Calculated properties

* Hf₂ZrTaFe₈ (P3m1): rVV10 (remark: doubtful: it includes the strain energy of another functional's geometry) formation enthalpy -0.3 eV per atom
* HfZr2Cu (P4/mmm), Ta substituting for Hf, 1 in 8: r2SCAN-L electronic DOS in a window of about ±0.4 eV centered on the Fermi energy 0.913 states/eV per atom
* NaNpCO₅ (Pmn2₁), neutral vacant oxygen site (site 4 of 4), 32-atom cell, from the pure elements: MACE-MPA-0 (machine-learned potential) formation enthalpy 5.0 eV
* Mg₃AlB₈ (P6/mmm), neutral antisite aluminum on the magnesium sublattice (site 1 of 2), 48-atom cell: r2SCAN meta-GGA mean outward displacement of first-shell atoms from the defect site -0.036 angstrom, largest displacement magnitude among host-lattice atoms 0.044 angstrom
* In5AlP5Sb (P3m1), Ge substituting for P (site 2 of 5), 1 in 15: DFT (PBEsol) (remark: doubtful: the moment doesn't fit the electron count, so bands are partly filled on this k-mesh) cell spin magnetic moment 0.526 μB, maximum local spin moment 0.041 μB
* CuAl2-type FeSn₂, rhenium on the tin site, 1 in 16: DFT (PBEsol) (remark: not the ground state) electronic DOS in a window of about ±0.4 eV centered on the Fermi energy 0.706 states/eV per atom, spin polarization P close to the Fermi level -22.72 %, cell spin magnetic moment 12.24 μB, maximum local spin moment 1.633 μB
* CuSnBiTe₃ (P2₁/m): DFT-LDA (remark: doubtful: it includes the strain energy of another functional's geometry) formation enthalpy -0.1 eV per atom
* TaCo₃Al₂ (P4/mmm): N12 theoretical E_gap 0.0 eV
* TaP (I41md), neutral Al interstitial, 36-atom cell, P-rich: HSE06 hybrid DFT (remark: doubtful: it includes the strain energy of another functional's geometry) formation enthalpy 3.9 eV
* Sb₄Te₄SeS₃ (P1): PET-OMAD-S+D3(BJ) (machine-learned potential) formation enthalpy -0.2 eV per atom
* Ca3Au4Sn (R-3m): optB88-vdW electronic DOS in a window of about ±0.4 eV centered on the Fermi energy 0.403 states/eV per atom
* VRh2Ga (P4/mmm), (110) surface, 5.9 Å film: PET-OMat-S (machine-learned potential) surface energy per unit area 1.9 J m⁻²
* PdGaO₂ (R3̄m), (112̄0) surface, 8.8 Å film: r2SCAN meta-GGA vacuum work function 4.7 eV
* Ta₆Mo₂W₃Co (Immm): HSE06 hybrid DFT electronic DOS in a window of about ±0.4 eV centered on the Fermi energy 0.475 states/eV per atom, mixing energy relative to Ta₆Mo₅Co and Ta₆W₅Co in the Immm structure 11.78 meV atom⁻¹
* TaFe2Ni9 (P4/mmm): PBEsol+DMFT highest long-lived on-site d-electron moment in the paramagnetic (PM) phase 2.658 μB, largest unscreened (instantaneous) d-shell local moment 2.833 μB
* BaZnBiSb (C2/m), neutral antisite antimony on the bismuth sublattice, 32-atom cell, from the pure elements: r2SCAN+D3(BJ) formation enthalpy -0.1 eV